DFT results

Compound & Symmetry & Case & Functional & Remark & Result \\
\hline
CrFeHgZn & P4mm & - & MS2 & not the ground state; doubtful: it includes the strain energy of another functional's geometry & E$_{form}$ 0.27 eV per atom \\
BiSb3Te6 & Cm & - & PBE+D3(BJ) & - & shortest Sb–neighbor distance in the first coordination shell 2.877 angstrom; d$_{max}$ from Sb to its first coordination shell 3.287 angstrom \\
Al$_{2}$GaInN$_{4}$ & Pm & uniaxial strain ∥ [100]: +1.5% & HSE06@PBE & - & calculated smallest direct gap 2.736 eV \\
Ga4Sb3P & P-43m & on the lattice of Ga4As3P & SevenNet-0 (machine-learned potential) & - & isotropic shear modulus μ (Hill approximation) 10.53 GPa; Young's modulus (Voigt–Reuss–Hill average) 30.62 GPa; C$_{11}$ 123.0 GPa; C$_{12}$ 105.4 GPa; C$_{44}$ 11.84 GPa; Poisson's ratio (Hill) 0.454 \\
CaVCrO4 & Imma & - & PET-OMat-S (machine-learned potential) & - & average volume per atom 12.5 Å³/atom \\
NbS$_{4}$Sc & P2/m & biaxially strained by +2.25% in the (100) plane & PBE+D3(BJ) & - & average volume per atom 20.5 Å³/atom \\
omega-phase columbium & - & - & r²SCAN & - & density of states within about 0.2 eV of the Fermi energy 0.940 states/eV per atom; average v$_{F}$ 4.899 10⁵ m/s \\
MoS$_{2}$Se$_{2}$W & P3m1 & biaxially strained by -4.5% in the (0001) plane & PBE+D3(BJ) & - & static ε$_{r}$ 13.7 \\
GeNi$_{2}$Si & Pmn2$_{1}$ & biaxially strained by +1% in the (010) plane & optB88-vdW & - & density of states within about 0.2 eV of the Fermi energy 0.317 states/eV per atom \\
HfMo$_{2}$N$_{4}$W & C2/m & biaxially strained by +1% in the (001) plane & r²SCAN & - & density of states within about 0.2 eV of the Fermi energy 0.330 states/eV per atom; energy relative to the unstrained structure 4.627 meV per atom; average in-plane normal stress (+ tensile, − compressive) 7.217 GPa \\
CrHfO$_{6}$Sr$_{2}$ & P4/mmm & - & PET-OMat-S (machine-learned potential) & - & isotropic shear modulus μ (Hill approximation) 92.46 GPa; Young's modulus (Voigt–Reuss–Hill average) 231.9 GPa; C$_{11}$ 272.1 GPa; C$_{12}$ 111.6 GPa; C$_{13}$ 78.78 GPa; C$_{33}$ 334.1 GPa \\
Y2ScAlO6 & R-3 & - & PBEsol & - & length of lattice vector a 5.467 angstrom; cell parameter along the c axis 13.04 angstrom; theoretical density 5.104 g cm⁻³; average nearest-neighbor distance ⟨d$_{NN}$⟩ 1.984 angstrom \\
MgMo$_{2}$O$_{8}$Zn & P2 & - & PET-OMat-S (machine-learned potential) & - & isotropic shear modulus μ (Hill approximation) 36.83 GPa; Young's modulus (Voigt–Reuss–Hill average) 100.7 GPa; Poisson's ratio (Hill) 0.367; longitudinal sound velocity v$_{l}$ (polycrystalline) 5.911 km/s; v$_{t}$ (polycrystal) 2.708 km/s; Debye temperature from elastic wave velocities 405.1 K \\
GeSiTa$_{2}$ & Pmm2 & under uniaxial strain of +1.5% in the [010] direction, other dimensions fixed & PET-OMAD-S (machine-learned potential) & - & min. optical phonon freq. at Γ (imag. as negative) 121.6 cm⁻¹ \\
Pb2ZrNbO6 & Fm-3m & - & SevenNet-0 (machine-learned potential) & without LO-TO splitting & highest-frequency Γ mode without LO–TO splitting 747 cm⁻¹ \\
BaO$_{6}$PbZr$_{2}$ & Pmm2 & under uniaxial strain of -3.6% in the [100] direction, other dimensions fixed & LDA & - & calculated smallest direct gap 3.600 eV \\
Ga$_{2}$SeTe & R3m & biaxially strained by -1% in the (0001) plane & PBE+D3(BJ) & - & min. optical phonon freq. at Γ (imag. as negative) 50.53 cm⁻¹ \\
C$_{2}$SiTi & P6$_{3}$mc & - & PBEsol & - & theoretical density 3.591 g cm⁻³; average nearest-neighbor distance ⟨d$_{NN}$⟩ 1.913 angstrom; length of lattice vector a 3.222 angstrom; cell parameter along the c axis 10.28 angstrom; average distance from the Ti site to its 4 nearest neighbors 2.001 angstrom \\
Ba$_{3}$HfO$_{9}$Ti$_{2}$ & Pmm2 & biaxially strained by +1.6% in the (001) plane & LAK & - & m$_{e}$* 1.00 mₑ \\
C$_{2}$MoSi & P3m1 & - & PBE & - & average volume per atom 11.7 Å³/atom \\
MgTe$_{3}$Zn$_{2}$ & Imm2 & biaxially strained by +3% in the (001) plane & PBEsol & - & m$_{e}$* 0.11 mₑ \\
Mg$_{3}$O$_{4}$Zn & P4/mmm & uniaxial strain ∥ [001]: -4.5% & LDA & - & min. optical phonon freq. at Γ (imag. as negative) 146.8 cm⁻¹; mean electronic dielectric constant ε$_{∞}$ 3.526; directionally averaged long-wavelength refractive index 1.878; birefringence (n$_{e}$ − n$_{o}$) -0.062 \\
O$_{6}$Sn$_{2}$TaTi & Pmm2 & biaxially strained by +2% in the (001) plane & optB88-vdW & - & calculated bandgap energy 0.00 eV \\
Mo$_{3}$O$_{12}$W & - & free-standing 2D crystal, in-plane uniaxial ε = +2%, ⊥ shortest lattice translation, other dimensions kept constant & r²SCAN & - & uniaxial stress as force per unit width (positive for tension) 4.067 N/m \\